Calculated properties

At the PBEsol level, Al diffusion along the (10-11)[1-210] symmetric tilt grain boundary in hcp Ru (remark: the same calculation in r2SCAN missed its lab check) shows a total activation energy for diffusion along [1-210] of 4.07 eV, a total activation energy for diffusion along [10-1-2] of 4.73 eV, a minimum activation energy over directions, referenced to bulk diffusion of -0.97 eV and a lowest grain-boundary diffusion activation energy relative to bulk, including the segregation energy of -1.48 eV.